Calculated properties

crystal	system	method	remark	result
amorphous SiO2 with 4.1 OH groups per square nanometer	reaction O-H* + O-Hf(C5H5)(NMe2)2* → (O)2Hf(C5H5)(NMe2)* + HNMe2 (later ligand exchange; following O-H* + HfCp(NMe2)3 → O-Hf(C5H5)(NMe2)2* + HNMe2; the grafted Hf is bonded to one O of the surface), 1.45 nm² supercell	transition-state theory on HSE06-D3(BJ)//r²SCAN+rVV10	r2SCAN+rVV10 missed its lab check on barriers; one patch of a glass that a learned potential made	log10 of the rate constant in s⁻¹ at 100 °C 8.5; log10 of the rate constant in s⁻¹ at 200 °C 9.4; log10 of the rate constant in s⁻¹ at 300 °C 10.0; log10 of the rate constant in s⁻¹ at 400 °C 10.4
Cl-covered Si(001)-2×1 with rebonded SB steps	reaction GeH4(g) + Cl* → GeH3* + HCl(g) (exchange with a surface group; the two bonds swap partners) at a surface Si atom that is rebonded to a step, 4.73 nm² cell	transition-state theory on ωB97M-V//r²SCAN+rVV10	not checked against measurements	common logarithm of the rate constant in s⁻¹ for the adsorbed reactant to cross the barrier at 800 °C 3.7